DFT results

orthorhombic Te<sub>3</sub>Y in Cmcm, #63 / r²SCAN+rVV10 / N(E<sub>F</sub>) with SOC 0.22 per eV per atom
orthorhombic Ag<sub>2</sub>O<sub>3</sub>Si in P2<sub>1</sub>2<sub>1</sub>2<sub>1</sub>, #19, point defect V<sub>Ag</sub>, Wyckoff position 4a at (0.02, 0.09, 0.28), chemical potentials set by the host's decomposition phases / r²SCAN with HSE06 band edges (remark: further charges may be stable) / defect formation energy E^f for a mid-gap Fermi level 0.75 eV
BaCoRhGe2 in I-4m2, (103) surface, ending in Rh over Ge / r²SCAN / work function Φ 3.69 eV
monoclinic CrFInO<sub>4</sub> in C2/m, #12, (001) slab, O termination above Cr, from the bulk band edges / HSE06 / electron affinity (EA) 5.94 eV
B1 HK, point defect Na<sub>K</sub> / HSE06 / trap level E<sub>t</sub> − E<sub>v</sub> (+2/0) 1.64 eV / trap depth E<sub>c</sub> − E<sub>t</sub> (+2/0) 2.86 eV
monoclinic C<sub>7</sub>H<sub>6</sub>Cl<sub>2</sub>N<sub>4</sub> in P2<sub>1</sub>/c, #14, point defect O<sub>Cl</sub>, 4e site (0.39, 0.1, 0.78) / r²SCAN+rVV10 with HSE06 band edges / trap level E<sub>t</sub> − E<sub>v</sub> (0/−1) 1.96 eV / trap depth E<sub>c</sub> − E<sub>t</sub> (0/−1) 1.69 eV
tetragonal BiSr<sub>2</sub> in I4/mmm, #139, (103) slab, half a plane of Sr termination above Sr and Bi / r²SCAN+rVV10 / work function Φ 2.42 eV
α-AlCaF<sub>5</sub>, point defect F<sub>i</sub>, at the defect's most favorable μ limit / r²SCAN with HSE06 band edges / formation energy (charge +1, Fermi level at VBM) 0.86 eV / formation energy (charge 0, Fermi level at VBM) 1.74 eV / formation energy (charge -1, Fermi level at VBM) 4.79 eV
SrCaSe2 in P4/nmm, interstitial H / DD-RSH-CAM / trap level E<sub>t</sub> − E<sub>v</sub> (+1/−1) 2.15 eV / trap depth E<sub>c</sub> − E<sub>t</sub> (+1/−1) 1.48 eV
brezinaite (Cr<sub>3</sub>S<sub>4</sub>) in C2/m, #12, (001) slab, half a plane of Cr termination above S / r²SCAN / magnetic moment within the atomic spheres of the uppermost Cr atoms 2.04 Bohr magnetons
tetragonal FeSc<sub>2</sub> in I4/mmm, #139, (001) slab, Sc termination above Fe / r²SCAN / tensile surface stress τ averaged over in-plane directions 1.4 N/m
rhombohedral Al<sub>7</sub>Au<sub>3</sub>Sm in R-3c, #167, (10-11) slab, Al termination above AuAl and Al / r²SCAN / work function Φ 4.28 eV